Calculated properties

At the r²SCAN on r²SCAN+rVV10 geometries level, an I atom (bonded to Si, and to Si of the surface) of intact adsorbed SiH2I2 on p(2×2) asymmetric-dimer phase of clean Si₀.₅Ge₀.₅(100) (coverage 0.82 per nm²) (remark: one random arrangement of the alloy; at best metastable, as a reacted form is lower) shows an initial-state Bader charge of I (no core hole) of -0.45 e, a net Bader charge of the core-ionized iodine atom, core-hole charge included of 0.05 e and a Bader electrons gained by the adsorbate upon core-hole creation (overestimates the charge transfer) of 0.33.
At the optB88-vdW//rev-vdW-DF2 level, the reaction Mo((CH3)3CN)2(N(CH3)2)2* → Mo((CH3)3CN)2(CH3NCH2)(N(CH3)2)* + H* on Mo(321) precovered with 16.2 B per nm² (1.67 nm² cell) (remark: the same calculation in rev-vdW-DF2 missed its lab check on clean surfaces' barriers; the barrier may be far too high, as the path may not begin at the reactant's lowest pose; only an estimate, as no saddle converged) shows a transition-state energy relative to the gas-phase reactant of -2.65 eV.
At the r²SCAN+rVV10 level, one Zr atom on free-standing monolayer 1H-MoS2 with a 21.8° tilt boundary of pentagons and heptagons, with Mo-Mo bonds (where it lands) shows a QTAIM charge of Zr of 1.54 e, a Hirshfeld spin moment of Zr of 0.48 Bohr magnetons, a M_tot of 2 Bohr magnetons, a closest Zr–S distance of 2.44 Å and a closest Zr–Mo distance of 2.70 Å.
According to DD-PBE0 on HSE06 geometries, a defect pair of niobium substituting for hafnium and lanthanum substituting for hafnium in monoclinic hafnium oxide (charge -1, spin 1/2, about C1 symmetry, nucleus: La with 7 O at 2.25 to 2.44 Å, part of the defect, 3.34 Å from the atom with the most spin) has a net spin within the atom's Voronoi cell of 0.001 electrons.
At the PBEsol ΔSCF on HSE06 geometries level, a Ga atom (bonded to 4 O at 1.81 to 1.89 Å; 2.2 Å from the defect's centre; 4.4 Å into the amorphous InGaZnO4 from the interface) at a Ga vacancy with added 2 H (charge -1; 2.4 Å into the amorphous InGaZnO4 from the interface) in a stack of a-SiO₂/a-InGaZnO₄ stack (remark: atoms' shifts narrowly missed their lab check; one small model of the interface; includes a wider rearrangement of the stack; atoms move off their sites) shows a Ga 2p XPS peak shift toward higher binding energy from the average position inside the amorphous InGaZnO₄ before the defect is introduced of 0.02 eV, a Ga 2p binding energy shift due to initial-state effects, relative to the line averaged over the interior of the amorphous InGaZnO₄ before the defect is introduced of -0.07 eV and a total minus initial-state Ga 2p BE shift, both measured from the mean line inside the amorphous InGaZnO₄ with the defect absent of 0.09 eV.
According to r²SCAN+rVV10, monoclinic Hf₀.₅Zr₀.₅O₂, space group P21/c, doped with lithium (6.25% of cation sites) and containing 4.69% compensating oxygen vacancies (stress-free, one quasi-random Hf15Zr15Li2O61 cell) has a density of 7.558 g/cm^3 and an effective polar-mode frequency of 346 1/cm.
According to rev-vdW-DF2, the band of the bend of OH bonded to Si (2 modes per cell) at the reacting site before the step O-HfI3* + H2S → O-HfI2(SH)* + HI (earlier: HfI4 binds at O-H and loses I as HI) on α-cristobalite SiO₂(101) slab bearing 4.9 single silanols (≡Si-OH) per square nanometer of surface (1.6 nm² cell) (remark: such values missed their lab check in r2SCAN+rVV10) has an ω_harm (intensity-weighted mean) of 868 1/cm.
According to PBEsol + Kubo-Greenwood, randomly distributed Rh_Cu substitutional defects in cubic Cu (copper) (#225) (12.0 per 100 lattice sites, atoms at rest, averaged over directions) has a ρ_res of 42.5 μΩ-cm and a specific residual resistivity of the defects ρ0/c of 3.5 μΩ cm per % of sites.
According to PBE0-D3(BJ)/SMD//B3LYP-D4, H₂O₂ cleavage of the In-N bond in InF₂(H₂O)-NHIn(OH)₂(H₂O), a cluster model of InN, in aqueous solution, with the O-O bond of H₂O₂ left intact (3 further explicit waters, etchant at 1 mol/L, an alternative to the lowest path found, a path on which the metal first binds the new group) (remark: this method missed its lab check; the metal has fewer neighbors than in many solids, so may react far more easily than its film; the metal may hold too few waters; ωB97M-V's barriers on metals are below measured ones; forms with a further bridge, which can be much lower, were left out) has an activation free energy at 25 °C (largest rise from the reactants or any earlier minimum) of 66.6 kJ/mol.
At the r²SCAN+rVV10 level, a 5-atom Pt cluster on the bare RuO₂(110) surface (lowest form found, unreacted with the surface) (remark: this method missed its lab check; the slab's magnetism may be an artefact) shows an island binding energy per atom with respect to well-separated adatoms (> 0 if bound) of 1.39 eV, an energy required to detach a single atom from the cluster onto the bare surface as an isolated adatom of 2.27 eV, an E/atom above the bulk metal of 1.26 eV, a per-atom atomisation energy of the adsorbed cluster into gas-phase atoms, leaving the clean slab of 4.85 eV and a ΔE of fission into supported clusters of size 3 and 2 of 2.84 eV.
According to rev-vdW-DF2, a subsurface O interstitial in RuAl(110) (Al/Ru termination) (the most weakly bound atom of an adsorbed layer of 10.5 O atoms/nm² (8 per cell), with the others left on the surface, most stable site 2.15 to 4.3 Å deep) (remark: this method missed its lab check on pure metals) has a ΔE relative to on-surface O of 1.68 eV.
At the r2SCAN meta-GGA level, an O atom (neighbours Zn at 2.01 Å (which has 4 O), Zn at 2.02 Å (4 O), In at 2.17 Å (5 O), In at 2.36 Å (5 O); 2.58 Å from the defect) at an O vacancy (charge +2; the missing O was bonded to 2 In and 2 Zn; nearest metals In at 2.4 Å, In at 2.5 Å, Zn at 2.5 Å, Zn at 2.9 Å and Zn at 2.9 Å) in amorphous In-Zn-O with In:Zn = 1:3 (remark: such values missed their lab check; a learned potential made the glass; the sign means little, as η is near 1) shows a ¹⁷O quadrupole coupling constant (C_Q) of -2.03 MHz and an EFG asymmetry parameter η of 0.91.
According to r²SCAN ΔSCF on r²SCAN+rVV10 geometries, an O atom (in a molecule with no bond to the surface; bonded to C; one of 6 alike) of intact adsorbed W(CO)6 on Al₂O₃ (amorphous, 7.2 surface OH per nm²) (coverage 0.90 per nm²) (remark: its lab check passed, but had no case like this; one small patch, and a learned potential made the glass; the surface is metastable, as it has a lower form; a bond of the surface opens) has an O 1s core ionization energy (relative to the vacuum level of the surface with no adsorbate, calibrated using one experimental peak) of 538.91 eV, an O 1s relative binding energy (substrate line set to zero) of 2.88 eV, a ΔBE_initial(O 1s) vs. substrate peak of 3.05 eV and an O 1s XPS shift due to final-state effects, measured from the substrate's own peak of -0.17 eV.
According to LC-ωPBE-D3(BJ)/SMD//B3LYP-D4, aqueous-phase scission of the silicon–nitrogen bond in Si(OH)₃-N(CH₃)SiH₃ (a molecular model for SiCN) by the OH⁻ ion (3 further explicit waters, etchant at 1 mol/L, associative path) (remark: this method missed its lab check; ωB97M-V's Si-N barriers are far below those from measured etch rates) has an activation free energy at 25 °C (largest rise from the reactants or any earlier minimum) of 62.8 kJ/mol and a log10 of the per-bond transition state theory rate in s⁻¹ at 25 °C in 1 M etchant of 1.8.
According to r²SCAN on HSE06 geometries, a defect pair of molybdenum substituting for indium and gallium substituting for indium in bixbyite indium oxide (charge +1, spin 1, on the In site with 6 O at a mean 2.18 Å and the In site with 6 O at a mean 2.19 Å, about C1 symmetry, nucleus: Mo with 6 O at 2.00 to 2.17 Å, part of the defect and with the most spin) has a net spin within the atom's Voronoi cell of 1.588 electrons.
At the RPBE//r²SCAN+rVV10 level, a neutral N atom on Si's site in 2×2 adatom structure of clean Si(111) (1.54 nm² cell) (remark: r2SCAN+rVV10 missed its lab check; includes a rearrangement of the surface) shows a ΔE_seg(6→adatom), negative = favourable of -0.35 eV, an E_seg (layer 6 → layer 1, site beneath an adatom), negative if favorable of -1.10 eV, an energy of segregation from the sixth to the first (top) atomic layer at a threefold site, negative when favourable of -2.17 eV, a segregation energy from the 6th to the 2nd atomic layer, negative if favorable of -1.13 eV and an E(layer 3) − E(layer 6) of -1.06 eV.
At the r2SCAN meta-GGA level, the P6₃mc phase of InN with 1.39% of its indium atoms replaced by germanium (4.5×10²⁰ cm⁻³) (periodic array of neutral dopants, at the undoped r2SCAN lattice, no spin-orbit coupling) (remark: the same calculation in HSE06 missed its lab check) shows a Burstein–Moss shift of the undoped host at the same electron concentration in the rigid-band approximation of 1.357 eV, an optical effective mass m*_opt from rigidly filling the undoped host's conduction band with as many electrons of 0.334 m_0 and a bare plasma energy for the same number of electrons in the rigid bands of the undoped host of 1.36 eV.
At the DD-PBE0 on HSE06 geometries level, Zn on Al's site next to interstitial H in wurtzite AlN (P63mc) (charge +1, spin 1/2, about Cs symmetry, nucleus: Al with 4 N at 1.87 to 1.90 Å, 1.9 Å from the atom with the most spin, mean of 2 alike) (remark: the isotropic part lacks core polarization) shows an a_iso(²⁷Al) of -22.8 MHz and an axial part b of the aluminum-27 hyperfine interaction (A∥ = A_iso + 2b) of 0.84 MHz.
According to rev-vdW-DF2, the reaction Si2H6* + F* → SiH3SiH2* + HF* on Si-terminated IrSi(011) (axes b < a < c) precovered with 5.1 F per nm² (1.57 nm² cell) (remark: not checked against measurements; an adsorbed state may be short-lived; it may split as it lands; the surface itself rearranges; the layer rearranges into a higher form than its reference, and a lower one may exist; a bond is so stretched that an adsorbate may be little more than its pieces) has a reaction energy with each species adsorbed separately of -1.41 eV.
According to HSE06 on r²SCAN+rVV10 geometries, Be+Zr co-substituted GaN in the zinc blende structure (cation site fractions: Be 25%, Zr 25%) (stress-free, one quasi-random Ga24Be12Zr12N48 cell) (remark: this method missed its lab check) has a calculated bandgap energy (counting any defect levels) of 3.03 eV.
According to RPBE ΔSCF on r²SCAN+rVV10 geometries, a Co atom (in C11H10Co2O5; bonded to 4 C, and to Pt of the surface) of the adsorbed product of the step CCTBA → CO* + C11H10Co2O5* (CCTBA dissociates at its Co-C bond) on bare Pt(111) (coverage 0.94 per nm²) (remark: not checked against measurements; the program warned about the relaxation's electronic state; the product may have lower forms; less sure for a transition metal in a compound) has a core-level Co 2p3/2 binding-energy shift (relative to Co bonded to 5 C and Co in gaseous CCTBA, after adding the adsorbate-free surface's work function) of -2.05 eV.
According to r²SCAN+rVV10, one V atom on free-standing monolayer GaS with one S vacancy in the upper face (at the transition state for passing through) has a Δz from the sheet mid-plane (positive upward) of -1.67 Å, a QTAIM charge of V of 1.06 e, a Hirshfeld spin moment of V of 2.42 Bohr magnetons, a M_tot of 3 Bohr magnetons, a closest V–S distance of 2.29 Å and a closest V–Ga distance of 2.39 Å.
According to rev-vdW-DF2, H transfer from adsorbed CH₃CH₂I to the surface, leaving adsorbed CH₂CH₂I, on Ir(111) already bearing 1.9 MeCp ligands per square nanometer (1.61 nm² cell) (remark: this method missed its lab check on clean surfaces' barriers; any barrier to entering the layer is left out; further bonds break past the saddle) has a transition-state energy relative to the gas-phase reactant of -0.56 eV.
At the r2SCAN meta-GGA level, a Zn atom (bonded to 4 O; 2.47 Å from the defect) at interstitial H (charge +1; as a hydroxyl; nearest metals Zn at 2.4 Å, Zn at 2.5 Å, Zn at 2.6 Å, Zn at 3.2 Å and Zn at 3.2 Å) in amorphous Ga-Zn oxide (Ga:Zn = 1:2) (remark: such values missed their lab check; a learned potential made the glass) shows a ⁶⁷Zn quadrupolar coupling constant C_Q of -10.9 MHz and an EFG asymmetry parameter η of 0.76.
According to r²SCAN ΔSCF on HSE06 geometries, the mean line of the regular O atoms inside the amorphous SiO2 in a stack of amorphous SiO2 on β-Ga2O3(001) (remark: one small model of the interface; includes this model's interface dipole) has a core-level O 1s binding energy (from the valence band maximum of β-Ga2O3, calibrated to one measured line) of 529.65 eV.
According to r2SCAN meta-GGA, Ti at the Cu(111)/W(110) coincidence interface (substituting on the most open Cu site, one solute atom per 1.11 nm², matched at 10:8 surface cells, rotated by 5.3°, W strained by -0.3% and -2.3%) (remark: not checked against measurements; an idealized interface, with no sites tried inside the W) has a segregation energy relative to a substitutional site in bulk Cu (negative = favorable segregation) of -0.55 eV.
According to rev-vdW-DF2, gaseous Ti(C12H23P)2Cl4 (C12H23P has SMILES C1CCC(PC2CCCCC2)CC1) (from the crystal with space group P21/c, 2 formula units per primitive cell) has a lowest harmonic frequency of 17 1/cm.
According to r²SCAN+rVV10, the reaction Ba* + 2 F* + pyridine(g) → Ba vacancy + BaF2(py)(g) (py = pyridine) at a top Ba atom (originally bonded to 7 F) on BaF2(111) (1.48 nm² cell) (remark: not checked against measurements) has an overall reaction energy per removed atom of 5.25 eV.
According to HSE06 ΔSCF, an added O atom (bonded to 1 H at 0.96 Å and 1 Si at 1.63 Å with an angle of 123°; 0.9 Å into the amorphous SiO2 from the Si/SiO2 interface at the channel's lower face) at a Si dangling bond (backed by two Si and one O) with added OH (charge 0; 0.7 Å into the amorphous SiO2 from the Si/SiO2 interface at the channel's lower face) in a stack of lanthanum-doped HfO₂/SiO₂ on (001) silicon (remark: atoms' shifts narrowly missed their lab check; one small model of the interface) has an O 1s binding energy shift with respect to the average peak position within the amorphous SiO₂ on top of the channel without the defect of -0.53 eV.
According to RPBE, Cl diffusion along the Σ3(112)[11̄0] symmetric tilt GB in fcc Rh (remark: the same calculation in r2SCAN missed its lab check; may depend on the cell's width) has an activation energy in the easiest direction minus the bulk value of -1.27 eV and an effective boundary activation energy with segregation, Qgb + E_seg, minus the bulk activation energy (lowest-Q direction) of -2.30 eV.
According to HSE06 hybrid DFT, P21/c Hf₀.₅Zr₀.₅O₂ with 12.5% of the cations replaced by Sc and 6.25% by W (stress-free, one quasi-random Hf13Zr13Sc4W2O64 cell) (remark: not checked against measurements) has a calculated bandgap energy (counting any defect levels) of 3.87 eV.
At the DD-r²SCAN level, Zn on Y's site in cubic Y2O3 (Ia-3) (on the Y site with 6 O neighbours at a mean 2.28 Å, net spin 0 μB at charge -1 and 1 μB at charge -2) (remark: it has rearranged away from the named sites; one charge is never the lowest (negative U); one vibration describes it poorly; from an extrapolated curve; such barriers missed their lab check, and real ones can be far lower) shows a ΔEb for e⁻ capture (Marcus), initial charge state -1 of 0.22 eV.